DFT results

Task: estimate the HSE06 result for Pb3CrO6 (P-1).
Answer: net magnetic moment μ 0.00 μB per atom

Task: estimate the a fit to the RPA's screening (on r²SCAN's bands) result for TiGeCl6 (R3, #146).
Answer: inverse screening length 1.22 Å⁻¹

Task: estimate the r2SCAN result for CoTiB4 (Pbam, #55).
Answer: B0 265 GPa

Q: What does r²SCAN+rVV10 give for the (0001) facet of NdTlSe2 (R-3m, #166)?
A: The E_surf is 0.32 J/m^2.

Task: estimate the r2SCAN result for the (001) facet of Al2Ga2Os4Ge3 (P-4c2, #116).
Answer: workfunction 4.46 eV

Q: What does r2SCAN give for Sn4Ca3SrO12 (Pm, #6)?
A: The average volume per atom is 12.6 A^3/atom.

Task: estimate the phonons alone in PBEsol, at 300 K result for AlB2-type TiB2 (P6/mmm).
Answer: electron λ_mfp(300 K) 41.3 nm

Q: What does r²SCAN+rVV10 give for CsHgSb (Cmcm)?
A: The net magnetic moment μ is 0.00 μB per atom.

Task: estimate the r²SCANh result for AuAgK2S2 (P2_1/c, #14).
Answer: calculated minimum vertical gap between the valence and conduction bands 3.07 eV, calculated SOC-corrected band gap 2.91 eV, density 3.94 g/cc and energy above the lowest-energy combination of other phases -4 meV per atom

Q: What does Boltzmann equation in the hybrid HSE06, with Rh's mass set to 192.2 give for Rh2CdSe4 (Fd-3m, #227) (temperature: 300, grain: 50, mass of: Rh, mass: 192.2)?
A: The ⟨κl⟩ (300 K, BTE, HSE06, one element assigned a different mass) is 14.95 W/m·K, the lattice thermal conductivity along the most conductive direction at 300 K from the Boltzmann transport equation (HSE06, atomic mass of one element changed) is 14.95 W/m·K, the smallest principal value of the HSE06 BTE lattice thermal conductivity tensor at 300 K with the mass of one element artificially altered is 14.95 W/m·K, the HSE06 BTE anisotropy factor of κ_lat (max/min over directions) at T = 300 K with the mass of one atomic species changed is 1.00, the mean lattice thermal conductivity κl at 300 K from HSE06 Boltzmann transport, with all elements monoisotopic and one assigned a different mass is 15.27 W/m·K and the phonon ⟨Γ/ω⟩ at 300 K (HSE06, BTE, modified mass for one element) is 0.58 %.

Task: estimate the r2SCAN result for BeZn3Se4 (I-42m, #121).
Answer: shear elastic modulus 35 GPa and Young modulus 90 GPa

Task: estimate the r²SCAN+rVV10 result for GeSi2 (I-4m2).
Answer: density 3.43 g/cc, energy above the lowest-energy combination of other phases 9 meV per atom and cohesive energy 4.56 eV/atom